Computed values

Lu12Zr11PO41N [Cm, No. 8], (100) facet; r²SCAN; surface formation energy: 1.30 J/m²
Ga2S3 [Cmc21, No. 36], (310) facet; r²SCAN; surface formation energy: 0.45 J/m²
LiAg2GaAl2O6 [R-3m, No. 166], (01-18) facet; r²SCAN; surface formation energy: 0.90 J/m²
Zr2SiAsSe2 [P-4m2, No. 115], (001) facet; r²SCAN; surface formation energy: 0.14 J/m²
W3Ir2Pt3 [Amm2, No. 38], (122) facet; r²SCAN; surface formation energy: 2.78 J/m²
CuAl2O4 [P4122], (110) surface; r2SCAN+U; surface formation energy: 1.43 J/m²
ordered Ta0.5Nb0.5 [P42/mmc, No. 131], (210) facet; r²SCAN; surface formation energy: 2.40 J/m²
Mo2GaN [Cmcm, No. 63], (010) facet; r²SCAN; surface formation energy: 1.12 J/m²
Zn2Ga2S5 [C2, No. 5], (10-1) facet; r²SCAN; surface formation energy: 0.51 J/m²
Zr2Co3Ga [P63/mmc, No. 194], (10-11) facet, NM calculation; PBEsol; surface formation energy: 2.29 J/m²
MnRh4Ga3 [Fd-3m], (100) surface; r²SCAN; surface formation energy: 2.16 J/m²
TiFeSb [P42/mmc, No. 131], (201) facet; r²SCAN; surface formation energy: 1.37 J/m²
CoCu3Be8 [R3m, No. 160], (0001) facet; r²SCAN; surface formation energy: 2.32 J/m²
PtGa5Al3O14 [P1, No. 1], (01-1) facet; r²SCAN; surface formation energy: 1.15 J/m²
Li3Ta8Ir8Al3Sn5 [Pmm2, No. 25], (101) facet; PBEsol (remark: may be polar); surface formation energy: 2.12 J/m²
Na2(NO2)(NO3) [C2, No. 5], (111) facet; r²SCAN; surface formation energy: 0.16 J/m²